DFT results

r2SCAN+rVV10 run on Fd-3m ScNi2(100) on P41212 TeO2(100) (remark: this method failed a lab check: work of separation) finished: work of separation (WoS) = 4.07 J/m^2
r2SCAN+rVV10 run on C49 ZrSi2 (021) on a hexagonal WSe2 (0001) substrate (remark: this method failed a lab check: work of separation) finished: work of separation (WoS) = 0.35 J/m^2
r2SCAN+rVV10 run on Pnnm CrB4(001) on P-3m1 ZrTe2(0001) finished: work of separation (WoS) = 0.94 J/m^2, shortest nearest-neighbour distance across the interface = 2.40 Å, contact potential V_c = 0.00 eV
r2SCAN+rVV10 run on Ir (001)/CuAl2-type Ni2B (101) interface finished: interfacial cleavage energy = 4.99 J/m^2, adhesion energy W_ad (capped at twice the metal's surface energy) = 4.99 J/m^2, wetting angle = 66 degrees, interfacial distance = 1.59 Å
r2SCAN+rVV10 run on bilayer InSiTe3 (remark: this method failed a lab check: work of separation) finished: reversible work of separation per unit interface area = 0.263 J/m^2
r2SCAN+rVV10 run on hexagonal Hf5Ge3 (0001) on an InSe (0001) (P6_3/mmc) substrate (remark: this method failed a lab check: work of separation) finished: work of separation (WoS) = 2.21 J/m^2
r2SCAN+rVV10 run on W(110) on SrVO3(110) (cubic perovskite structure) finished: interfacial cleavage energy = 2.28 J/m^2, adhesion energy W_ad (capped at twice the metal's surface energy) = 2.28 J/m^2, wetting angle = 115 degrees, interfacial distance = 1.39 Å
r2SCAN+rVV10 run on orthorhombic TiGe2 (111) on a monoclinic As2Te3 (001) substrate (remark: this method failed a lab check: work of separation) finished: work of separation (WoS) = 0.61 J/m^2
r2SCAN+rVV10 run on tetragonal WSi2 (001) on a cubic YPd3 (100) substrate finished: work of separation (WoS) = 4.27 J/m^2, shortest nearest-neighbour distance across the interface = 2.24 Å, contact potential V_c = -0.15 eV
r2SCAN+rVV10 run on cubic LaPt2 (110) on an α-SrTa2O6 (100) substrate (remark: this method failed a lab check: work of separation) finished: work of separation (WoS) = 1.75 J/m^2
r2SCAN+rVV10 run on Fm-3m Na2Te(110) on P2/c InTaO4(010) finished: work of separation (WoS) = 1.01 J/m^2, shortest nearest-neighbour distance across the interface = 2.27 Å, interface dipole = -0.71 eV
r2SCAN+rVV10 run on trigonal MgCl2 (0001) on a cubic AlAs (110) substrate finished: work of separation (WoS) = 0.15 J/m^2, shortest nearest-neighbour distance across the interface = 3.53 Å, interface dipole = -0.04 eV
r2SCAN+rVV10 run on tetragonal Hf2Ge (101) on a rhombohedral RbTmO2 (10-11) substrate (remark: this method failed a lab check: work of separation) finished: work of separation (WoS) = 1.37 J/m^2
r2SCAN+rVV10 run on Pb (001)/rock salt-type TiN (001) interface finished: interfacial cleavage energy = 0.87 J/m^2, adhesion energy W_ad (capped at twice the metal's surface energy) = 0.87 J/m^2, interfacial distance = 2.92 Å
r2SCAN+rVV10 run on hexagonal AuSn (10-11) on a WC-type MoP (10-10) substrate finished: work of separation (WoS) = 1.68 J/m^2, shortest nearest-neighbour distance across the interface = 2.47 Å, contact potential V_c = -1.08 eV
r2SCAN+rVV10 run on hexagonal Ho (10-10) on an orthorhombic antiperovskite Ba3GeO (010) substrate (remark: this method failed a lab check: work of separation) finished: work of separation (WoS) = 1.24 J/m^2